| Compound | System | Theory | Remark | ⁶⁷Zn C_Q [MHz] |
|---|---|---|---|---|
| InGaZnO₄ in the amorphous phase | Zn atom (bonded to 4 O; 3.31 Å from the defect) at an O vacancy holding one H (charge -1; as H on metal; the missing O was bonded to 1 In, 1 Ga and 1 Zn; nearest metals Ga at 1.4 Å, In at 1.7 Å, Zn at 2.2 Å, Zn at 3.3 Å and In at 3.5 Å) | LAK on r²SCAN geometries | such values missed their lab check; a learned potential made the glass; metals trap two of the electrons, and in HSE06 such forms are almost never as stable as charge +1 | 17.4 |